Within r²SCAN, C substituting for N (site 4 of 4) in Zr3Ti4N7 [#166] (with 4.76% carbon) is found to have a lattice constant a of 3.116 Å, a lattice constant c of 53.19 Å, an average bond length at the dopant site (6 nearest neighbors) of 2.247 Å and a change in average atomic volume of 0.480 %.
Ni substituting for Ga in In3Ga2P2Sb3 [#5] (on 1 of 6 sublattice sites) was studied in r²SCAN, where its lattice constant a equals 13.60 Å, its b lattice parameter equals 6.101 Å, its lattice constant c equals 9.638 Å, its average bond length at the dopant site (4 nearest neighbors) equals 2.403 Å and its change in average atomic volume equals -1.525 %.
As substituting for Te (site 3 of 4) in Cd2SeTe [#8] (with 12.5% arsenic) was studied in r²SCAN, where its lattice constant a equals 30.39 Å, its b lattice parameter equals 4.419 Å, its lattice constant c equals 7.750 Å, its average bond length at the dopant site (4 nearest neighbors) equals 2.593 Å and its change in average atomic volume equals -1.592 %.
Within r²SCAN, SrAs [#187] is found to have a lattice constant a of 4.856 Å and a lattice constant c of 6.093 Å.
Ta substituting for Y in Ca4Y3ScTe8 [#166] (on 1 of 6 sublattice sites) was studied in r²SCAN, where its lattice constant a equals 8.648 Å, its lattice constant c equals 21.91 Å, its average bond length at the dopant site (6 nearest neighbors) equals 3.009 Å and its change in average atomic volume equals -1.702 %.
Zr3TaN2 [#63] was studied in r²SCAN, where its lattice constant a equals 7.681 Å, its b lattice parameter equals 7.393 Å, its lattice constant c equals 6.488 Å, its theoretical density equals 8.702 g cm⁻³, its average nearest-neighbor distance equals 2.200 Å and its min. internuclear distance equals 2.135 Å.
TlSbO4 [#65] was studied in GGA-PBEsol, where its lattice constant a equals 6.853 Å, its b lattice parameter equals 7.217 Å, its lattice constant c equals 3.237 Å, its theoretical density equals 8.093 g cm⁻³, its average nearest-neighbor distance equals 2.033 Å and its min. internuclear distance equals 1.967 Å.
Within r²SCAN, Nb substituting for Zr (site 1 of 2) in HfZr2TiN4 [#99] (on 1 of 8 sublattice sites) is found to have a lattice constant a of 3.177 Å, a lattice constant c of 8.962 Å, an average bond length at the dopant site (6 nearest neighbors) of 2.252 Å and a change in average atomic volume of -0.766 %.